Calculated properties

Calculations on the reaction Y* + GaCl3(g) → [1 Ga in Y's place]* + YCl3(g) at a top Y atom (originally bonded to 5 O) on bare bixbyite-type Y₂O₃(111) (1.94 nm² cell) with ωB97M-V//r²SCAN+rVV10 (remark: not checked against measurements) yield a reaction energy for the conversion step of 1.71 eV.

With vdW-DF2, we obtain for TDMAH adsorbed on clean Ni(100) (coverage 1.04 per nm², intact) (remark: the same calculation in r2SCAN+rVV10 missed its lab check) an E_ads (negative for stable adsorption) of -1.62 eV.

With ωB97M-V//ωB97X-D3(BJ), we obtain for gaseous Cu(MeCp)2 (name: bis(methylcyclopentadienyl)copper) an anion energy change on optimisation from the neutral molecule's geometry of -0.34 eV.

Calculations on the etch step (*As)2(*AsBr)GaBr → the surface without it + GaBr(g) (GaBr leaving; once the site has reacted with 1 Br2) on GaAs(110) (clean surface) (1.35 nm² cell) with RPBE//r²SCAN+rVV10 (remark: not checked against measurements; a spin crossing wasn't calculated; it's only for a move to another site; the saddle may be that of another motion) yield an effective barrier (largest energy rise from an earlier to a later state along the pathway, including desorption) of 1.95 eV.

With DD-PBE0 on HSE06 geometries, we obtain for the Cl_C-Ti_Si complex in 4H-SiC (4H polytype, charge 0, spin 1/2, on the quasi-cubic site of C and the quasi-cubic site of Si, about Cs symmetry, nucleus: C with 4 Si at 1.87 to 1.89 Å, 4.05 Å from the atom with the most spin, mean of 2 alike) (remark: the ground state is unsure) a carbon-13 contact hyperfine coupling of 14.1 MHz, a ¹³C anisotropic hyperfine parameter b (A∥ = a + 2b) of 1.00 MHz and an atomic spin population (Voronoi partitioning) of 0.010 electrons.

Calculations on the Si_La-Va_O complex in hexagonal La₂O₃ (P-3m1) (charge +2, at a 6-fold site of O, C1 but nearly Cs symmetry, local vibrational mode: the highest of 4) with RPBE at r²SCAN's lattice (remark: its lab check passed, but had no case like this) yield a harmonic wavenumber of 826 1/cm.

With HSE06, we obtain for interstitial H near the SiO₂/Si(001) interface (0.6 Å into the amorphous SiO2 from interface 1, bonded to 2 Si at charge +1, bonded to 1 Si at charge -1) (remark: one site in one model; a metastable level; its rebonding leaves an atom further out short of a bond; this method missed its lab check) an E(0/-1) − EV, with EV of Si of 0.79 eV, a separation of the Si conduction-band bottom from the 0/-1 charge-state transition level, E_CBM − ε of 0.33 eV, a trap energy ET − EV for the 0/-1 transition, with respect to the a-SiO₂ valence band of 4.40 eV and an EC − Et (0/-1, a-SiO₂) of 3.07 eV.

Calculations on an O atom (neighbours Zn at 1.92 Å (which has 3 O), Zn at 1.92 Å (5 O), Zn at 1.95 Å (4 O), Zn at 1.96 Å (3 O); 2.53 Å from the defect) at an O vacancy holding one H (charge -1; as H on metal; the missing O was bonded to 4 Zn; nearest metals Zn at 1.6 Å, Zn at 1.7 Å, Zn at 1.7 Å, Zn at 2.2 Å and Zn at 3.5 Å) in amorphous Ga-Zn oxide (Ga:Zn = 1:5) with r²SCAN ΔSCF (remark: not checked against measurements; a learned potential made the glass; metals trap two of the electrons, and in HSE06 such forms are almost never as stable as charge +1; without the cell's charged background, about 0.2 eV higher per unit of positive charge) yield a ΔBE(O 1s) relative to the O mean in the defect-free film of -0.38 eV.

Calculations on gallium replacing tantalum at the pure screw (1/2)⟨111⟩ dislocation in Ta (Im-3m) (Burgers vector 1/2⟨111⟩, line along ⟨111⟩, one defect per 8.5 Å of line) with PBEsol yield a distance between Ga and its closest neighboring atom at the core of 2.74 Å, a Löwdin charge on Ga at the dislocation core of -0.78 e, a distance of the lowest-energy site from the dislocation core centre of 3.0 Å and an excess Voronoi cell volume at its preferred segregation site in the solute-free core of 0.6 %.

Calculations on the elementary step AlH(CH₃)* → Al(CH₃)* + H* on the Al/Cu-terminated η2-CuAl(001) surface, with cell axes ordered b < c < a with optB88-vdW//rev-vdW-DF2 (remark: this method puts whole depositions too far uphill) yield an energy change of the surface reaction, each species adsorbed on its own of 0.30 eV.

With binary-encounter-Bethe (BEB) theory on G0W0 levels//ωB97X-D3(BJ), we obtain for gaseous CClBr2 (name: dibromochloromethyl radical) (remark: not checked against measurements) an electron collisional ionisation rate coefficient in a Maxwellian plasma with kT_e = 2 eV of 4.3e-16 m³/s, an electron collisional ionisation rate coefficient in a Maxwellian plasma with kT_e = 3 eV of 3.4e-15 m³/s, an electron collisional ionisation rate coefficient in a Maxwellian plasma with kT_e = 5 eV of 2.1e-14 m³/s and an electron collisional ionisation rate coefficient in a Maxwellian plasma with kT_e = 10 eV of 1e-13 m³/s.

With RPBE, we obtain for one adsorbed Ag atom on a (111)-oriented Cu substrate compressed by 1.5% along both in-plane directions (remark: the same calculation in r2SCAN+rVV10 missed its lab check on metal adatoms) an E_ads (vs. isolated atom, negative = bound) of -1.799 eV.

Calculations on La-doped monoclinic Hf₀.₅Zr₀.₅O₂ (P21/c) with 6.25% of cation sites doped, charge-compensating O vacancies on 1.56% of O sites and uncompensated O vacancies on a further 1.56% (stress-free, one quasi-random Hf15Zr15La2O62 cell) with HSE06 on r²SCAN+rVV10 geometries (remark: not checked against measurements) yield a total energy relative to the ferroelectric orthorhombic phase (Pca21) of -35.4 meV per formula unit.

With PBEsol on r²SCAN+rVV10 geometries, we obtain for an orthorhombic (Pca2_1) Hf₀.₅Zr₀.₅O₂(001) ferroelectric capacitor with O-terminated RuO₂(100) electrodes at zero bias (8 cation planes thick, ordered alloy, rutile RuO2 strained to fit the film, abrupt single-domain model, polarization counted from cubic fluorite, with 1 O added for each outermost cation at its top interface) (remark: not checked against measurements; carriers spilled into the film in r2SCAN+rVV10, so barriers and fields reflect a pinned band edge, not the interface; sensitive to spin; such voltages were far off in lab checks, mostly with the wrong sign) a built-in voltage (ΦBn,top − ΦBn,bottom)/q at D = 0 of 1.60 V.

With HSE06 on r²SCAN geometries, we obtain for an O atom (bonded to 1 In and 2 Ga at 1.89 to 2.03 Å) in amorphous oxide of In and Ga in the atomic ratio 2:1 (defect-free, quenched sample 7) (remark: such values missed their lab check; a learned potential made the glass; the sign means little, as η is near 1) a NQCC C_Q for ¹⁷O of 4.52 MHz.

With r²SCAN+rVV10, we obtain for the band of the antisymmetric Si-N stretch of NH bonded to two Si (mixed with the bend of CH bonded to two C and Ru; one mode per cell) at the reacting site after the step Ru(chd)(CO)3 → Ru(chd)(CO)2* + CO (chd = 1,3-cyclohexadiene) on β-Si3N4(0001) with 6.0 NH2 and 6.0 NH per nm² (1.5 nm² cell) (remark: such values missed their lab check in r2SCAN+rVV10; the product may have lower forms) a harmonic wavenumber of 925 1/cm.